First-principles data

Cu<sub>2</sub>NiPt (I4/mmm), Zn dopant on a Ni site, 1-in-8 replacement by r²SCAN → a-axis lattice constant 3.664 angstrom, cell parameter along the c axis 7.339 angstrom, ⟨d⟩ from the doped site to its 12 NNs 2.611 angstrom, relative change in mean atomic volume 0.664 %
Cu<sub>8</sub>Se (I4/mmm) by r²SCAN → a-axis lattice constant 7.868 angstrom, cell parameter along the c axis 3.575 angstrom, D<sub>calc</sub> 8.813 g/cc, mean NN distance 2.513 angstrom, shortest interatomic contact 2.475 angstrom